Computed values

hexagonal YNbCN (P-6m2); TPSS; density of states N(E) averaged over approximately E<sub>F</sub> ± 0.2 eV 0.422 states/eV per atom
tetragonal CdAg<sub>5</sub>Zn<sub>2</sub> (I4/mmm); r²SCAN-L (remark: doubtful: the k-mesh, or the interpolation on it, may be too coarse); density of states N(E) averaged over approximately E<sub>F</sub> ± 0.2 eV 0.296 states/eV per atom
rocksalt ScP (Fm-3m); LDA+SOC; density of states N(E) averaged over approximately E<sub>F</sub> ± 0.2 eV 0.136 states/eV per atom
cubic PtCu<sub>3</sub> (Pm-3m), uniaxial strain ε = -1.5% along [110]; HSE; density of states N(E) averaged over approximately E<sub>F</sub> ± 0.2 eV 0.252 states/eV per atom; strain energy per atom 1.637 meV/atom; uniaxial tensile stress (negative in compression) -2.603 GPa
orthorhombic V<sub>5</sub>AlC<sub>2</sub> (Immm); GGA-PBEsol; density of states N(E) averaged over approximately E<sub>F</sub> ± 0.2 eV 0.559 states/eV per atom; G<sub>Hill</sub> 106.6 GPa; Young's modulus (Voigt–Reuss–Hill average) 276.2 GPa; ν (Hill average) 0.296; polycrystalline longitudinal sound velocity 8.069 km s⁻¹; transverse elastic wave velocity in the polycrystal 4.345 km s⁻¹
tetragonal ScNbMnFe (P4<sub>2</sub>/mmc), (001)-plane biaxial strain: +4.5%; r²SCAN; density of states N(E) averaged over approximately E<sub>F</sub> ± 0.2 eV 0.882 states/eV per atom; electron spin polarization in an energy window around E<sub>F</sub> -30.00 %; maximum local spin moment 3.390 μ_B
rhombohedral AlB<sub>4</sub>NAs<sub>4</sub> (R3m), external pressure of 5 GPa; GFN1-xTB (tight binding); density of states N(E) averaged over approximately E<sub>F</sub> ± 0.2 eV 0.117 states/eV per atom
orthorhombic CuAu<sub>5</sub>In<sub>2</sub> (Pmm2); r²SCAN; density of states N(E) averaged over approximately E<sub>F</sub> ± 0.2 eV 0.309 states/eV per atom
tetragonal Ta<sub>5</sub>Mn<sub>4</sub>Ni (P4/mmm), external pressure of 8 GPa; LDA; density of states N(E) averaged over approximately E<sub>F</sub> ± 0.2 eV 0.579 states/eV per atom
monoclinic W<sub>3</sub>Mo<sub>2</sub>N<sub>5</sub> (Cm), under biaxial strain of +1% in the (001) plane, other dimensions fixed; r²SCAN; density of states N(E) averaged over approximately E<sub>F</sub> ± 0.2 eV 0.525 states/eV per atom; strain energy per atom 5.222 meV/atom; mean in-plane stress (negative in compression) 8.439 GPa
monoclinic AgCu<sub>4</sub>NiAl<sub>2</sub> (Pm), in the AgCu<sub>4</sub>NiSn<sub>2</sub> lattice; r²SCAN; density of states N(E) averaged over approximately E<sub>F</sub> ± 0.2 eV 0.395 states/eV per atom
rhombohedral TaNbV<sub>2</sub>O<sub>6</sub> (R3), spin polarization neglected; rMS-RPBEl; density of states N(E) averaged over approximately E<sub>F</sub> ± 0.2 eV 0.887 states/eV per atom
ScPd2Ga7 (I4/mmm); r²SCAN; density of states N(E) averaged over approximately E<sub>F</sub> ± 0.2 eV 0.255 states/eV per atom
monoclinic Si<sub>7</sub>C (Pm); v2-sregTM; density of states N(E) averaged over approximately E<sub>F</sub> ± 0.2 eV 0.066 states/eV per atom
Tl5CuO2Te (P4/mmm); OFR2; density of states N(E) averaged over approximately E<sub>F</sub> ± 0.2 eV 0.315 states/eV per atom
cubic Fe<sub>4</sub>PtPd (F-43m), up-up-down-down antiferromagnetic order; AM05; density of states N(E) averaged over approximately E<sub>F</sub> ± 0.2 eV 1.163 states/eV per atom; maximum local spin moment 2.044 μ_B; energy relative to the FM-initialized state 182.3 meV per Fe atom
Hf4CO (Cmmm); HSE; density of states N(E) averaged over approximately E<sub>F</sub> ± 0.2 eV 0.327 states/eV per atom
trigonal W<sub>2</sub>CrRuN<sub>4</sub> (P3m1); r²SCAN; density of states N(E) averaged over approximately E<sub>F</sub> ± 0.2 eV 0.583 states/eV per atom
IrSn (P21/c); GGA-PBEsol; density of states N(E) averaged over approximately E<sub>F</sub> ± 0.2 eV 0.190 states/eV per atom
Ti5Al2C3 (R-3m); LAK (remark: doubtful); density of states N(E) averaged over approximately E<sub>F</sub> ± 0.2 eV 0.283 states/eV per atom
CeCo3B2 (#191), (0001)-plane biaxial strain: +2%; r²SCAN; density of states N(E) averaged over approximately E<sub>F</sub> ± 0.2 eV 0.588 states/eV per atom; strain energy per atom 7.902 meV/atom; mean in-plane stress (negative in compression) 5.821 GPa
tetragonal Ta<sub>4</sub>VMn<sub>5</sub> (P4/mmm), under biaxial strain of +2% in the (001) plane, other dimensions fixed; optB88-vdW; density of states N(E) averaged over approximately E<sub>F</sub> ± 0.2 eV 0.323 states/eV per atom
monoclinic Ti<sub>4</sub>Mo<sub>3</sub> (C2/m), (100)-plane biaxial strain: +3%; r²SCAN-L (remark: doubtful: the average over energy may be far from the value at the Fermi level itself, and can even change the other way); density of states N(E) averaged over approximately E<sub>F</sub> ± 0.2 eV 1.351 states/eV per atom
Zr8W (I4/mmm); HSEsol; density of states N(E) averaged over approximately E<sub>F</sub> ± 0.2 eV 1.213 states/eV per atom